hybrid DFT (HSE06) predicts that Ag2CuPSe4 (I-4) has a calculated bandgap of 1.3 eV.
the study of adsorption in HSE06 (starting from r²SCAN's structures) gives weberite-type La3TaO7 (101) a ΔE_ads(OH) at the HSE06 level of 0.97 eV.